[r²SCAN+D4] SrZn2O3 (No. 71): mean electron mass = 0.30 m_e
[HSE12] Ac2SeSBr2 (P-4m2), +1.5% biaxial strain in the (001) plane: theoretical band gap = 4.2 eV
[PET-OMat-S (machine-learned potential)] W2Rh3Zn (No. 123): energy of formation = -0.3 eV/atom
[PBEsol+DMFT] Y3IrNi2 (P4/mmm): largest lasting moment of a d shell in the paramagnet = 0.064 μB, largest instantaneous moment of a d shell = 0.993 μB, mass enhancement of the quasiparticles = 1.121
[PET-OMAD-S (machine-learned potential)] Ti3NbAl4 (No. 12) (remark: without LO-TO splitting): top optical phonon = 332 cm-1
[PBEsol] CuS (P63mc), +2.4% biaxial strain in the (0001) plane, other dimensions held: theoretical band gap = 0.0 eV
[PET-OMat-S (machine-learned potential)] SrPdZnGa (No. 160): elastic constant C44 = 11.34 GPa, Poisson's ratio (Hill average) = 0.339, longitudinal speed of sound in a polycrystal = 3.499 km/s, transverse speed of sound in a polycrystal = 1.725 km/s, elastic Debye temperature = 201.4 K
[MACE-MPA-0 (machine-learned potential)] ordered Sn0.6Ge0.2Si0.2 (No. 160), +3.6% shear, axes [1-100] and [0001] (remark: without LO-TO splitting): top optical phonon = 299 cm-1